formula	space group	system	theory	remark	minimum Ca–N interatomic distance in charge state +1 [Å]	displacement of Ca from the lattice site in charge state +1 [Å]	minimum Ca–N interatomic distance in charge state -3 [Å]	displacement of Ca from the lattice site in charge state -3 [Å]
Ta3N5	Cmcm	Ca on Ta's site, on the 4c site with 6 N neighbours at a mean 2.08 Å	DD-RSH-CAM	this charge state isn't settled	2.35	0.31	2.19	0.01